Computed values

B at a symmetric tilt GB (Σ11, GB plane (113), rotation axis [1-10]) in W (bcc), interstitial impurity, 1.0 impurity atoms per nm² | PBEsol + Landauer transport (remark: the same calculation in r2SCAN missed its lab check on pure metals' clean boundaries; may not be converged) | specific resistance added to the clean boundary's: -0.010 fΩ m² | specific resistance: 1.23 fΩ m² | mean electron reflection probability: 53.7 % | Landauer conductance per area: 0.4371 ×10¹⁵ S/m²
tin at a Σ5 coincidence-site-lattice symmetric tilt boundary in fcc Ir, (310) plane and [001] tilt axis, occupying Ir lattice sites, 4.28 solutes per nm² | PBEsol+SOC + Landauer transport (remark: the same calculation in r2SCAN missed its lab check on pure metals' clean boundaries; the solute changed the boundary's structure; may not be converged) | specific resistance added to the clean boundary's: 0.029 fΩ m² | specific resistance: 0.854 fΩ m² | mean electron reflection probability: 62.5 % | Landauer conductance per area: 0.7314 ×10¹⁵ S/m²